{"compound": "Ru(CO) adsorbed on Ru/Si-terminated CsCl-type RuSi(110) precovered with 8.2 SiCl per nm²", "system": "0.97 nm² cell", "method": "optB88-vdW//rev-vdW-DF2", "remark": "the same calculation in rev-vdW-DF2 missed its lab check on clean surfaces; the layer rearranges into a higher form than its reference, and a lower one may exist; the layer has a lower arrangement that the search missed; the search may have missed a lower arrangement of the layer; the layer is metastable", "formation energy (against Ru(s), CH4(g), H2O(g) and H2(g)) [eV]": -0.68, "change in adsorption energy from the clean surface (positive if weaker) [eV]": -3.10}
{"compound": "transition state for the gas-phase protolysis reaction SiCl(CH₃)(OCH₃)₂ + CH₃OH → SiCl(OCH₃)₃ + CH₄", "system": "S = 0 pathway", "method": "ωB97X-D3(BJ)", "magnitude of the imaginary frequency [cm-1]": 1261, "Si-H distance (additional bond between the two reactants) [Å]": 1.84, "Si-H Mayer bond order (additional bond between the two reactants)": 0.15, "total Hirshfeld charge on the first reactant's atoms [e]": -0.14}